First-principles data

| Crystal | Space group | Method | Largest principal Born effective charge of Mo [e] |
|---|---|---|---|
| double perovskite Ba₂MnMoO₆ | - | derived from Berry phases for the Born charges (r2SCAN+U) | 7.47 |
| V3MoO6 | R3 | derived from Berry phases for the Born charges (r2SCAN+U) | 3.40 |
| Ca2Mo3O8 | P-1 | derived from Berry phases for the Born charges (r2SCAN+U) | 6.75 |
| Gd2MoO6 | C2/c | derived from Berry phases for the Born charges (r2SCAN+U) | 6.23 |
| MnMoTeO₆ | P2₁2₁2 | derived from Berry phases for the Born charges (r2SCAN+U+rVV10) | 6.22 |
| ferric molybdate | Pbcn | derived from Berry phases for the Born charges (r2SCAN+U) | 5.23 |
| copper molybdate-III | P1̄ | derived from Berry phases for the Born charges (r2SCAN+U) | 7.53 |